Calculated properties

With HSE06, we obtain for LaCuOSe in P4/nmm (on the r2SCAN structure) a calculated E_gap of 2.72 eV. Measurements on LaCuOSe (P4/nmm) find a band gap of 2.8 eV (ZrCuSiAs type).
Calculations on SrCu₂O₂ in I4₁/amd (structure relaxed at the r²SCAN level) with LC-ωPBE yield a calculated E_gap of 7.73 eV. In experiments on SrCu2O2 (I41/amd), the band gap is 3.2 eV (p-type).